hydroxylated monoclinic HfO₂ (001) facet with 7.6 μ-OH groups per nm², surface Hf atom (bonded to 6 O, and to N of the adsorbate; 0.9 Å below the adsorbate-free surface's top heavy atom) beside the adsorbed product of the step O-H* + Hf(NMe2)4 → O-Hf(NMe2)3* + HNMe2, coverage 0.95 × 10¹⁴ cm⁻² | r2SCAN on r2SCAN+rVV10 geometries (remark: the product may have lower forms) | atoms-in-molecules (AIM) charge on Hf in the ground state 2.64 e | q_Bader(Hf) with the core hole (hole charge included) 2.75 e